{"compound": "boron nitride (BN)", "space_group": "F4̄3m, no. 216", "system": "Ni at the B position, charge +1, spin 1, about Cs symmetry, nucleus: N with 3 B at 1.53 to 1.57 Å and 1 Ni at 1.77 Å, 1.77 Å from the atom with the most spin, mean of 2 alike", "method": "PBEsol on HSE06 geometries", "¹⁴N isotropic hyperfine coupling constant [MHz]": 4.41, "axial part b of the ¹⁴N hyperfine interaction (A∥ = a_iso + 2b) [MHz]": 5.29, "e²Qq/h (¹⁴N) [MHz]": 0.86, "Voronoi spin population of the atom [electrons]": 0.197}
{"compound": "gallium nitride (GaN)", "system": "complex formed by Al at the Ga position and Ca at the Ga position, charge +1, spin 1, about C1 symmetry, nucleus: N with 3 Ga at 1.96 to 1.98 Å and 1 Ca at 2.27 Å, with the most spin", "method": "HSE06", "¹⁴N isotropic hyperfine coupling constant [MHz]": 13.5, "axial part b of the ¹⁴N hyperfine interaction (A∥ = a_iso + 2b) [MHz]": 17.7, "e²Qq/h (¹⁴N) [MHz]": 4.00, "electric field gradient asymmetry parameter": 0.01, "Voronoi spin population of the atom [electrons]": 0.752, "net s-electron spin within the atom's projector augmented-wave sphere [electrons]": 0.019}
{"compound": "aluminum nitride (AlN)", "system": "Ca at the Al position, charge +1, spin 1, about Cs symmetry, nucleus: N with 4 Al at 1.86 to 1.91 Å, 2.8 Å from the atom with the most spin, mean of 2 alike", "method": "HSE06", "¹⁴N isotropic hyperfine coupling constant [MHz]": 2.14, "axial part b of the ¹⁴N hyperfine interaction (A∥ = a_iso + 2b) [MHz]": 1.72, "e²Qq/h (¹⁴N) [MHz]": -0.11, "electric field gradient asymmetry parameter": 0.81, "Voronoi spin population of the atom [electrons]": 0.059, "net s-electron spin within the atom's projector augmented-wave sphere [electrons]": 0.002}
{"compound": "beta-Si3N4", "space_group": "P63/m", "system": "Hf on Si's site next to P on Si's site, charge 0, spin 1/2, about C1 symmetry, nucleus: N with 3 Si at 1.73 to 1.76 Å, 3.17 Å from the atom with the most spin", "method": "r2SCAN on HSE06 geometries", "remark": "this charge is never the stable one; in a test radical the isotropic part was over 25% off the all-electron value", "¹⁴N isotropic hyperfine coupling constant [MHz]": 41.6, "axial part b of the ¹⁴N hyperfine interaction (A∥ = a_iso + 2b) [MHz]": 2.30}
{"compound": "HZO (HfZrO₄)", "space_group": "Pc, no. 7", "system": "complex formed by N at the O position and Ta at the Hf position, polar orthorhombic phase, Hf and Zr in alternate (001) planes, charge +1, spin 1/2, on the O site with 2 Hf and 1 Zr at a mean 2.11 Å, about C1 symmetry, nucleus: N with 1 Ta at 2.00 Å, 1 Hf at 2.25 Å and 1 Zr at 2.28 Å, part of the defect and with the most spin", "method": "PBEsol on HSE06 geometries", "remark": "this charge is never the stable one", "¹⁴N isotropic hyperfine coupling constant [MHz]": 16.0, "axial part b of the ¹⁴N hyperfine interaction (A∥ = a_iso + 2b) [MHz]": 32.5, "e²Qq/h (¹⁴N) [MHz]": 5.10, "Voronoi spin population of the atom [electrons]": 0.732}
{"compound": "disilicon dinitride oxide (Si₂N₂O)", "space_group": "Cmc2₁, no. 36", "system": "complex formed by B at the Si position and an O-on-N antisite, charge +1, spin 1/2, about C1 symmetry, nucleus: N with 1 B at 1.55 Å and 2 Si at 1.82 to 1.84 Å, with the most spin", "method": "DD-PBE0 on HSE06 geometries", "¹⁴N isotropic hyperfine coupling constant [MHz]": 34.4, "axial part b of the ¹⁴N hyperfine interaction (A∥ = a_iso + 2b) [MHz]": 40.2, "e²Qq/h (¹⁴N) [MHz]": 4.01, "Voronoi spin population of the atom [electrons]": 0.833}
{"compound": "monoclinic hafnium oxide", "space_group": "P2₁/c, no. 14", "system": "complex formed by N at the O position and Zr at the Hf position, charge 0, spin 1/2, on the O site with 3 Hf at a mean 2.08 Å, about C1 symmetry, nucleus: N with 2 Hf at 2.10 to 2.11 Å and 1 Zr at 2.19 Å, part of the defect and with the most spin", "method": "r2SCAN on HSE06 geometries", "remark": "this charge is never the stable one; in a test radical the isotropic part was over 25% off the all-electron value", "¹⁴N isotropic hyperfine coupling constant [MHz]": 40.0, "axial part b of the ¹⁴N hyperfine interaction (A∥ = a_iso + 2b) [MHz]": 36.0}